DFT results

formula; system; functional; remark; log10 of the equilibrium fractional coverage by the intact molecule, ignoring reactions (250 °C)
dehydrated amorphous SiO2 with 1.4 free OH groups per nm² and strained, exposed Si atoms; Ge2H6 adsorbed, in-plane cell area 1.45 nm², pressure of the gas 10 Pa; transition-state theory on optB88-vdW//r²SCAN+rVV10; "not checked against measurements; one patch of a glass that a learned potential made; the slab has a lower form"; -6.2